| Formula | Theory | Remark | Result | expt. |
|---|---|---|---|---|
| Fm-3m CdF2(110) on Pmc21 AlInN2(100) [wurtzite (11-20)] | r2SCAN+rVV10 with HSE06 band edges | - | valence band offset ΔEv (positive if lower in AlInN2) -3.71 eV; conduction band offset ΔEc (positive if lower in AlInN2) -0.998 eV | - |
| gallium arsenide (110) [F-43m]/gadolinium tantalate (001) [P2/c] stack | r2SCAN+rVV10 with HSE06 band edges | 4f levels left out | valence band offset ΔEv (positive if lower in GdTaO4) 3.87 eV; conduction band offset ΔEc (positive if lower in GdTaO4) -0.427 eV | - |
| silica(100) [I-42d]/AlGaAs2(100) [P-4m2] [zincblende (110)] stack | r2SCAN+rVV10 with HSE06 band edges | - | valence band offset ΔEv (positive if lower in AlGaAs2) -4.22 eV; conduction band offset ΔEc (positive if lower in AlGaAs2) 1.86 eV | - |
| lithium fluoride (100) [Fm-3m]/KTbS2(10-14) [R-3m] stack | r2SCAN+rVV10 with HSE06 band edges | 4f levels left out | valence band offset ΔEv (positive if lower in KTbS2) -4.73 eV; conduction band offset ΔEc (positive if lower in KTbS2) 3.98 eV | - |
| potassium chloride (100) [Fm-3m]/silicon triboride (100) [Imma] stack | r2SCAN+rVV10 with HSE06 band edges | - | valence band offset ΔEv (positive if lower in SiB3) -3.34 eV; conduction band offset ΔEc (positive if lower in SiB3) 1.06 eV | - |
| Fm-3m LiBr(100) on P-43m Cu3TaS4(100) | r2SCAN+rVV10 with HSE06 band edges | - | valence band offset ΔEv (positive if lower in Cu3TaS4) -1.31 eV; conduction band offset ΔEc (positive if lower in Cu3TaS4) 1.98 eV | - |
| lithium oxide (111) [Fm-3m]/silicon nitride (10-10) [P31c] stack | r2SCAN+rVV10 with HSE06 band edges | - | valence band offset ΔEv (positive if lower in Si3N4) 0.196 eV; conduction band offset ΔEc (positive if lower in Si3N4) 0.720 eV | - |
| gallium selenide (0001) [P-6m2]/silica(101) [P41212] stack | r2SCAN+rVV10 with HSE06 band edges | - | valence band offset ΔEv (positive if lower in SiO2) 3.50 eV; conduction band offset ΔEc (positive if lower in SiO2) -2.28 eV | - |
| silicon nitride (10-10) [P63/m]/manganese phosphorus trisulfide (001) [C2/m] stack | r2SCAN+rVV10 with HSE06 band edges | - | valence band offset ΔEv (positive if lower in MnPS3) 0.296 eV; conduction band offset ΔEc (positive if lower in MnPS3) 3.10 eV | - |
| R-3c Al2O3(0001) on P-3m1 Mg3Sb2(0001), fit 2 | r2SCAN+rVV10 with HSE06 band edges | - | valence band offset ΔEv (positive if lower in Mg3Sb2) -4.69 eV; conduction band offset ΔEc (positive if lower in Mg3Sb2) 2.99 eV | - |
| thallium fluoroberyllate (011) [Pnma]/barium titanate (100) [P4mm] stack | r2SCAN+rVV10 with HSE06 band edges | - | valence band offset ΔEv (positive if lower in BaTiO3) -0.439 eV; conduction band offset ΔEc (positive if lower in BaTiO3) 1.34 eV | - |
| SiGe(110) [F-43m]/silicon(110) [Fd-3m] stack | r2SCAN+rVV10 with HSE06 band edges | - | valence band offset ΔEv (positive if lower in Si) 0.489 eV; conduction band offset ΔEc (positive if lower in Si) 0.381 eV | the interface of Si with Si0.5Ge0.5: valence band offset = 240 meV (Si0.5Ge0.5's edge is the higher, film, strained, on Si0.75Ge0.25 buffer, error 60 meV, in situ x-ray photoemission), conduction band offset = 165 meV (Si0.5Ge0.5's edge is the higher, film, strain-symmetrized pseudomorphic superlattice, approximate, temperature-dependent I-V transport) |